Calculations on the aqueous-phase reaction C₆H₈O₇ = C₆H₇O₇⁻ + H⁺ (ligand, in any protonation state: citrate) with ωB97M-V/SMD//B3LYP-D4 with 12 explicit outer waters (remark: the method's mean absolute error on like measurements is 1.1 log units) yield a pKa at 25 °C of 2.7 and a standard Gibbs energy of reaction at 25 °C of 15.5 kJ/mol. Calculations on the initial uptake of GeH4 with no inhibitor on Si0.5Ge0.5(100)-(2×1), with one Cl on each dimer atom versus amorphous SiO2 with 4.1 OH per nm² (p_precursor = 10 Pa) with transition-state theory on HSE06-D3(BJ)//r2SCAN+rVV10 (no better than guessing on published processes) (remark: r2SCAN+rVV10 missed its lab check on sticking probabilities; first steps on ideal surfaces, not a film's selectivity; one patch of a glass that a learned potential made; the limits are for a further step that takes 1 s or no time; the reference surface relaxed to a lower form; the slab has a lower form; this approach missed its lab check on selectivity) yield a lower limit of log10 of the uptake rate on Cl-terminated SiGe over that on SiO2 (400 °C) of -4.1, a lower limit of log10 of the uptake rate on Cl-terminated SiGe over that on SiO2 (500 °C) of -5.3, a lower limit of log10 of the uptake rate on Cl-terminated SiGe over that on SiO2 (600 °C) of -6.2, a upper limit of log10 of the uptake rate on Cl-terminated SiGe over that on SiO2 (400 °C) of 2.4, a upper limit of log10 of the uptake rate on Cl-terminated SiGe over that on SiO2 (500 °C) of 2.2 and a upper limit of log10 of the uptake rate on Cl-terminated SiGe over that on SiO2 (600 °C) of 2.0. Calculations on an aluminum–nickel defect pair (Al(Si)–Niᵢ) in diamond cubic Si [No. 227] (charge 0, spin 1/2, about Cs symmetry, nucleus: Al with 1 Ni at 2.36 Å and 4 Si at 2.39 to 2.56 Å, part of the defect, 2.36 Å from the atom with the most spin) with r2SCAN on HSE06 geometries (remark: the isotropic part lacks core polarization) yield an isotropic ²⁷Al hyperfine coupling a of 18.6 MHz and an axial ²⁷Al hyperfine coupling b (A∥ = a + 2b) of 12.7 MHz. Calculations on Hf₀.₅Zr₀.₅O₂ in the tetragonal P42/nmc structure with Lu replacing 6.25% of the cations, charge-balanced by vacancies on 1.56% of the O sites (lattice-matched to the polar phase's (111) plane under +2% biaxial strain, own minimum-energy orientation, cation disorder from a single Hf₁₅Zr₁₅Lu₂O₆₃ SQS) with r2SCAN+rVV10 (remark: the tetragonal cell is distorted, and is tetragonal only on average) yield an effective coordination number of Lu of 6.9, a mean bond length of Lu of 2.277 Å, an effective coordination number of Hf of 6.4, a mean bond length of Hf of 2.126 Å, an effective coordination number of Zr of 6.7 and a mean bond length of Zr of 2.158 Å. Calculations on a single F-for-O substitution in an amorphous InGaZnO₄ model obtained by cooling at 270 K ps⁻¹ (on the oxygen site formerly bound to gallium at 1.88 Å, indium at 2.08 and 2.36 Å and zinc at 2.28 Å, Fermi energy at the conduction band edge, with respect to ½F₂ and ½O₂) with HISS (remark: a learned potential made the glass; not checked against measurements; one site in one model; includes a lasting rearrangement of the glass) yield a formation energy (charge -1) of 0.13 eV. With rev-vdW-DF2, we obtain for CH₃C(O)₂CHC(CH₂)O* → CH₃C(O)₂CHC(CH)O* + H* on Ru(101̄1) (remark: this method missed its lab check) an activation barrier from the adsorbed reactant of 0.85 eV. Calculations on the step along [001] on the (110) surface of cubic Ta [No. 229] (unreconstructed monatomic step, vicinal (750) surface, terrace width 13.9 Å, Ta atom with coordination number 11 (cutoff 3.41 Å)) with GGA-PBEsol yield an outward displacement from the bulk site (normal to the vicinal surface) of 0.02 Å, a mean change in its bond lengths from the bulk of 0.0 % and a centre of its occupied d states (relative to the Fermi level) of -1.57 eV. Calculations on the initial uptake of MoO2Br2 after the inhibitor aniline (100 Pa; a layer with a one-molecule gap in each cell wherever it stays) on Mo(110) (bare) against a-Si₃N₄ terminated by NH₂ at 4.3 per nm² and NH at 4.3 per nm² (p_precursor = 10 Pa) with transition-state theory on rev-vdW-DF2//r2SCAN+rVV10 (no better than guessing on published processes) (remark: this method missed its lab check on sticking probabilities; first steps on ideal surfaces, not a film's selectivity; one patch of a glass that a learned potential made; the slab has a lower form; this approach missed its lab check on selectivity; uptake on Mo(110) may be too high) yield a log10 of the uptake rate on Mo(110) over that on Si3N4 (250 °C) of 0.0, a log10 of the uptake rate on Mo(110) over that on Si3N4 (400 °C) of 0.1 and a log10 of the uptake rate on Mo(110) over that on Si3N4 (550 °C) of 0.3.